1. chlorinated monoclinic HfO₂(1̄11) surface with 2.3 terminal and 6.9 bridging Cl atoms per nm², reaction Cl* + BuSH → SBu* + HCl (BuSH = butanethiol), cell footprint 1.31 nm²: r²SCAN+rVV10 (remark: includes the strain of a crowded layer) transition-state Bader charge of the reacting Hf atom 2.65 e, transition-state Bader charge of the reacting Cl atom -0.66 e, transition-state Bader charge of the reacting S atom -0.36 e, transition-state Bader charge of the reacting H atom 0.26 e
2. α-cristobalite SiO₂(101) with 4.9 Q3 silanols (single Si-OH) per nm², reaction O-Hf(NEt2)3* + H2O + H2O → O-Hf(NEt2)2(OH)* + HNEt2 + H2O (co-reactant's ligand exchange; following O-H* + Hf(NEt2)4 → O-Hf(NEt2)3* + HNEt2; the grafted Hf is bonded to one O and one OH of the surface), cell cross-section 1.63 nm² parallel to the surface: r²SCAN+rVV10 transition-state Bader charge of the reacting Hf atom 2.55 e, transition-state Bader charge of the reacting N atom -1.23 e